Formula	Symmetry	Case	Functional	Result
Pb2K2O3	I2_13	light: 450, lifetime: 1, gap: HSE06, bands: semilocal	AMSET (on r2SCAN's bands)	electron drift mobility in the PV cell 83.5 cm2/V·s; μ_h in the photovoltaic cell 175.7 cm2/V·s
Gd2RuO5	Pnma	bands: pbesol, kelvin: 600	PBEsol+DMFT on the frontier bands at 600 K	instantaneous local magnetic moment along one axis from DMFT on the frontier bands 2.16 μB
NbZrSc2N5	P-1	spin-unpolarized	r2SCAN	density ρ 5.07 g/cm³; cohesive energy 6.64 eV/atom
CuYS2	I-42d	-	HSE06	theoretical band gap E_g 2.41 eV